crystal; case; method; remark; energy of the transition state relative to the neutral site alone and H2O in the gas [eV]
regular silicon–oxygen bond near the interface of HfO2/SiO2 on Si0.75Ge0.25(001) strained to silicon; 1.7 Å into the amorphous SiO2 from interface 1, the upper (001) face of Si0.75Ge0.25 against SiO2, total charge 0, reaction: among the atoms of Si-O + H2O, a step that breaks Hf-O and O-H and forms O-H and Si-O; r2SCAN+rVV10; "one path at one site in one model; a more direct path may be much lower; an end point may not be fully relaxed; not checked against measurements"; 1.15